Calculated properties

Crystal & System & Functional & Remark & Stable charge with the Fermi level at the VBM of GaN [e] & Stable charge with the Fermi level at the CBM of GaN [e] \\
\hline
Ga on Si's site near the interface of Si3N4 on the polar faces of GaN & 1.7 Å into the amorphous Si3N4 from interface 1, the Ga face, (0001), of GaN against Si3N4, at a site bonded to 4 N & HSE06 hybrid DFT & one site in one model; shallow levels aren't counted & 1 & -1 \\
an N vacancy with added O near the interface of SiO2 on GaN(1-100) & 0.5 Å into the GaN from interface 1 & TASK & one site in one model; shallow levels aren't counted & 1 & -1 \\